DFT results

According to DFT-LDA, CuAu-ordered InGaP2 (space group P-4m2) (on the lattice of InAlP2) has a reciprocal of the direction-averaged inverse hole effective mass of 0.129 m₀. At the rev-vdW-DF2 level, SnPtS3Se (space group Pm) shows a reciprocal of the direction-averaged inverse hole effective mass of 0.425 m₀ and a median of the optical transition energies of 2.912 eV. According to r2SCAN meta-GGA, NaBaAgHfS4 (space group P-421m) has a reciprocal of the direction-averaged inverse hole effective mass of 1.808 m₀ and a ΔE relative to the I4̄ configuration of 6.727 meV per atom. According to HLE16, Sc₂Ba₂O₅ (space group P4/mmm) (P = 3 GPa) (remark: doubtful) has a reciprocal of the direction-averaged inverse hole effective mass of 1.527 m₀. At the DFT (PBEsol) level, CuAlF₆ (space group R3̄) (remark: doubtful) shows a reciprocal of the direction-averaged inverse hole effective mass of 4.978 m₀. At the r2SCAN meta-GGA level, Pb₅Mg₂S₅Se₂ (space group Cm) ([010] axis strained uniaxially by -1%) shows a reciprocal of the direction-averaged inverse hole effective mass of 0.284 m₀, an energy relative to the unstrained structure of 0.553 meV per atom and a stress along the uniaxial loading direction (positive for tension) of -0.679 GPa. At the HLE17 level, rock-salt CaO (space group Fm-3m) (-1.2% biaxial strain in the (110) plane) shows a reciprocal of the direction-averaged inverse hole effective mass of 1.058 m₀. At the r2SCAN+rVV10 level, zirconium titanate (ZrTiO₄) (space group P4̄2₁m) (+2% [001] uniaxial strain, lateral dimensions fixed) shows a reciprocal of the direction-averaged inverse hole effective mass of 2.106 m₀, an energy relative to the unstrained structure of 6.525 meV per atom and a stress along the uniaxial loading direction (positive for tension) of 9.324 GPa. According to WC, LaRbS₂ (space group R3̄m) has a reciprocal of the direction-averaged inverse hole effective mass of 0.772 m₀. According to r2SCAN+D3(BJ), C₇H₈N₄Te (space group P2₁) (under biaxial strain of -3% in the (010) plane) (remark: doubtful) has a reciprocal of the direction-averaged inverse hole effective mass of 2.891 m₀. At the BLYP+D3 level, CaSr₂NP (space group Imma) (using the Sr₂CaNAs cell parameters) shows a reciprocal of the direction-averaged inverse hole effective mass of 0.336 m₀. According to r2SCAN+D3(BJ), Sn₃MgO₄ (space group P4mm) has a reciprocal of the direction-averaged inverse hole effective mass of 0.911 m₀. According to DFT (PBEsol), Pb₂Mg₂S₂TeSe (space group Pm) (remark: doubtful) has a reciprocal of the direction-averaged inverse hole effective mass of 0.305 m₀. At the DFT-LDA level, Tl2O (space group R-3m) (remark: doubtful: the gap is so narrow that the bands may be inverted) shows a reciprocal of the direction-averaged inverse hole effective mass of 0.094 m₀. At the mTASK level, LaHfPO6 (space group P312) (on the lattice of LaHfSbO6) (remark: doubtful: the run may have ended in a false, metastable or unconverged electronic or spin state) shows a reciprocal of the direction-averaged inverse hole effective mass of 3.459 m₀. According to revTPSS, GeSi₁₁ (space group P31m) has a reciprocal of the direction-averaged inverse hole effective mass of 0.259 m₀.